{"formula": "HfP2O7", "sg": "P2_1/c, #14", "xc": "HSE", "calculated minimum direct band gap [eV]": 7.31, "calculated band-gap energy (incl. SOC) [eV]": 7.28}
{"formula": "BaSrSi", "sg": "F-43m, #216", "xc": "HSE", "calculated minimum direct band gap [eV]": 0.57}